formula; system; functional; remark; 0 K thermochemical threshold energy [eV]
gas-phase electron-impact dissociative ionization e + CHFI2 → CHI2⁺ + F + 2e; -; ωB97M-V//ωB97X-D3(BJ); -; 12.29
the gas-phase dissociative ionization e⁻ + AcOnBu → CH3CH2CH2CHOC(O)CH3⁺ + H + 2 e⁻; parent molecule: butyl acetate; B2GP-PLYP-D3(BJ)//ωB97X-D3(BJ); this method's mean absolute error is over its lab check's limit; 10.51
the gas-phase dissociative electron attachment e⁻ + BClBr → BBr + Cl⁻; -; ωB97M-V//ωB97X-D3(BJ); not checked against measurements; -0.10
dissociative (e,2e) reaction of gas-phase RhF(NH2) leading to neutral Rh(NH2) and the F⁺ ion; -; r2SCAN-D4//ωB97X-D3(BJ); "not checked against measurements; a ground state's spin is unsure"; 21.94
the gas-phase dissociative electron attachment e⁻ + GaBr3(CO) → GaBr2(CO) + Br⁻; -; ωB97M-V//ωB97X-D3(BJ); not checked against measurements; 0.28
ion-pair production in the gas phase (e + Ru(OH)4 → Ru(OH)3⁺ + OH⁻ + e); -; B2GP-PLYP-D3(BJ)//ωB97X-D3(BJ); not checked against measurements; 9.57
dissociation of an isolated RhOF molecule into RhF and O⁻ upon capture of a free electron; -; PBE0-D3(BJ)//ωB97X-D3(BJ); not checked against measurements; 2.75
gas-phase ion-pair formation e⁻ + W(NtBu)(NMe2)2 → W(NtBu)(NMe2)⁺ + NMe2⁻ + e⁻; -; r2SCAN-D4//ωB97X-D3(BJ); "not checked against measurements; a ground state's spin is unsure"; 9.49
dissociation of an isolated WSCl3 molecule into WCl3 and S⁻ upon capture of a free electron; -; r2SCAN-D4//ωB97X-D3(BJ); not checked against measurements; 3.04
gas-phase dissociative ionization e⁻ + MoCl3(OMe) → MoCl2(OMe)⁺ + Cl + 2 e⁻; -; ωB97M-V//ωB97X-D3(BJ); not checked against measurements; 11.39
gas-phase dissociative ionization e⁻ + AlMe3(CO) → AlMe2(CO) + CH3⁺ + 2 e⁻; -; r2SCAN-D4//ωB97X-D3(BJ); not checked against measurements; 12.76
gas-phase DI process [NbF5]2 + e⁻ → NbF5 + NbF5⁺ + 2 e⁻; -; r2SCAN-D4//ωB97X-D3(BJ); not checked against measurements; 14.14
gas-phase dissociative electron attachment e⁻ + SnH2(iPr) → SnH(iPr) + H⁻; -; ωB97M-V//ωB97X-D3(BJ); not checked against measurements; 1.28
gas-phase dissociative ionization e⁻ + Rh(allyl)2 → Rh(allyl) + allyl⁺ + 2 e⁻; -; CCSD(T)//ωB97X-D3(BJ); not checked against measurements; 10.73
gas-phase dissociative electron attachment e⁻ + AlMe2(OtBu) → AlMe(OtBu) + CH3⁻; -; B2GP-PLYP-D3(BJ)//ωB97X-D3(BJ); not checked against measurements; 3.49
gas-phase dissociative ionization e⁻ + BMe2(OMe) → BMe(OMe)⁺ + CH3 + 2 e⁻; -; B2GP-PLYP-D3(BJ)//ωB97X-D3(BJ); not checked against measurements; 9.90